Calculated properties

formula, space group, case, functional, E_surf [J m-2]
Pd2In3(0001) surface, "P-3m1, No. 164", 16.9-Å-thick slab, SevenNet-l3i5 (machine-learned potential), 0.6
MgIn2N2(11-20) surface, "R-3m, No. 166", 6.7-Å-thick slab, SevenNet-l3i5 (machine-learned potential), 1.0